First-principles data

An arsenic dopant on a silicon site (As_Si) in 4H-SiC (4H, Si(k) site, q = +1, defect concentration 1×10²⁰ cm⁻³, free-carrier scattering neglected) was studied in PBEsol (partly with r2SCAN force constants) + T-matrix and Boltzmann transport (remark: the same calculation in r2SCAN missed its lab check on dopants that give free carriers; the defect's scattering is probably a little low), where its mean phonon-defect scattering rate τ⁻¹ at a frequency of 2 THz equals 0.27 ns⁻¹, its mean phonon-defect scattering rate τ⁻¹ at a frequency of 3 THz equals 1.7 ns⁻¹, its mean phonon-defect scattering rate τ⁻¹ at a frequency of 4 THz equals 7.7 ns⁻¹, its mean phonon-defect scattering rate τ⁻¹ at a frequency of 6 THz equals 140 ns⁻¹, its mean phonon-defect scattering rate τ⁻¹ at a frequency of 8 THz equals 91 ns⁻¹ and its mean phonon-defect scattering rate τ⁻¹ at a frequency of 12 THz equals 48 ns⁻¹.
An ordered monolayer of the phosphonic acid C6H7O3P (R-PO(OH)2 → RPO3H* + ½ H2, R = phenyl) on bare Au(111) (3.43 molecules per nm², 1 per cell) was studied in r2SCAN+rVV10 on rev-vdW-DF2 geometries (remark: this kind of calculation missed its lab check; such changes were mostly too negative; without the herringbone reconstruction), where its work function change upon coating equals -0.70 eV.
Within DD-PBE0, a single N-for-O substitution in an amorphous oxide with cation composition In:Ga:Zn = 2:1:1 (O site, d(O–In) = 2.10, 2.17, 2.19, 2.38 Å in the pristine structure) (remark: a learned potential made the glass; not checked against measurements, and a related check on crystals missed; a single hole may be bound too weakly; one site in one model; includes a lasting rearrangement of the glass) is found to have a (+1/0) level's depth below the conduction band minimum of 1.36 eV and a (+1/0) level relative to the valence band maximum of 1.95 eV.
loss of neutral GaCl2 on electron ionization of gaseous GaCl2(OSiH3) to leave a rearranged SiH3O⁺ cation and 2 free electrons was studied in PBE0-D3(BJ)//ωB97X-D3(BJ) (remark: not checked against measurements), where its thermodynamic threshold (T = 0 K) equals 10.48 eV.
The etch step (*Si)2Si(OH)2 + H2O(g) + NH3(g) → (*Si)Si(OH)3 + *SiH + NH3(g) (H2O breaking the Si-Si back bond, with NH3 as the proton's relay; once the site has reacted with 1 H2O) on Si(111), with one H on each top Si atom (1.15 nm² cell) was studied in transition-state theory on r2SCAN+rVV10 (remark: this method missed its lab check on barriers; a higher saddle may lie on the way), where its log10 of the rate constant (s⁻¹) from the adsorbed state at 25 °C equals -3.6, its log10 of the rate constant (s⁻¹) from the adsorbed state at 250 °C equals 3.0 and its log10 of the rate constant (s⁻¹) from the adsorbed state at 600 °C equals 6.5.
Within DFT-HSE06, a tin–oxygen divacancy (Va_Sn–Va_O) in rutile SnO2 (P42/mnm, tetragonal) (charge -1, spin 1/2, about C1 symmetry, nucleus: O with 3 Sn at 2.07 to 2.08 Å, 2.63 Å from the atom with the most spin) is found to have a ¹⁷O A-tensor eigenvalue of smallest magnitude of -0.95 MHz, a principal component of A(¹⁷O) with the second-largest magnitude of -1.59 MHz, a largest-magnitude principal value of the ¹⁷O hyperfine tensor of -34.2 MHz and a core-polarisation term of the isotropic ¹⁷O HFCC of 8.91 MHz.
Within harmonic transition-state theory on rev-vdW-DF2, the reaction Pt(MeCp)(CH3)* → Pt(MeCp)* + CH3* on Pt(111) (remark: this method missed its lab check on barriers) is found to have a log10 k_fwd (s⁻¹) at 200 °C of 6.9, a log10 k_fwd (s⁻¹) at 300 °C of 8.0, a log10 k_fwd (s⁻¹) at 400 °C of 8.7 and a log10(k_rev/s⁻¹) at 300 °C, per site at unit coverages of 6.0.
the Si vacancy on the Y-terminated (010) surface of CrB-type YSi (unreconstructed surface, lowest-energy termination) was studied in DFT-r2SCAN (remark: not checked against measurements; uses lower magnetic states in which it wasn't relaxed; this ideal face wouldn't be stable in equilibrium), where its harmonic TST attempt frequency for the [001] hop equals 48 THz and its magnitude of the imaginary frequency at the saddle point, along [001] equals 2.3 THz.
Within rev-vdW-DF2, the band of the symmetric C-H stretch of CH3 bonded to Si (one mode per cell) at the reacting site before the step Cl* + SiMe3* → SiMe3Cl (earlier: SiMe3Cl dissociates at its bond to Cl) on bare Ru(0001) (1.0 nm² cell) (remark: such values missed their lab check in r2SCAN+rVV10) is found to have a vibrational frequency in the harmonic approximation of 2912 cm-1.
Within DD-PBE0 on HSE06 geometries, a sodium dopant on a gallium site (Na_Ga) in GaN (charge +1, spin 3/2, about C3v symmetry, nucleus: Ga with 4 N at 1.91 to 1.96 Å, 3.35 Å from the atom with the most spin, mean of 3 alike) (remark: the isotropic part lacks core polarization) is found to have a gallium-69 contact hyperfine constant of -15.3 MHz and a dipolar hyperfine coupling T(⁶⁹Ga) (A∥ = A_iso + 2T) of 0.46 MHz.
Within RPBE on r2SCAN+rVV10 geometries, Ru adatom on free-standing single-layer 1T-PtSe2 with a V_Pt monovacancy (remark: the same calculation in r2SCAN+rVV10 missed its lab check) is found to have a transition-state energy for penetration relative to the free atom of -2.05 eV and an energy relative to an adatom on the pristine sheet at the transition state for passing through of 0.54 eV.
Within RPBE//rev-vdW-DF2, the reaction Mo(Cp)* + H* → Mo* + CpH* on Mo(321) (remark: this method puts whole depositions too far uphill) is found to have an energy of reaction with all species adsorbed separately of 0.46 eV.